First-principles data

Within HSE06, CsLuTi2O6 (Amm2) (at 4.5 GPa) is found to have a calculated electronic band gap of 3.78 eV.